Computed values

At the HSEsol level, the (100) surface of Fe3C-type Pt₃Si (8.3 Å film) shows a calculated band-gap energy of 0.00 eV.
At the HISS level, the (100) surface of K₂CdSnS₄ (space group I4̄) (7.2 Å film) shows a calculated band-gap energy of 3.37 eV. Measurements on bulk K2CdSnS4 (monoclinic) find a band gap of 2.2 eV.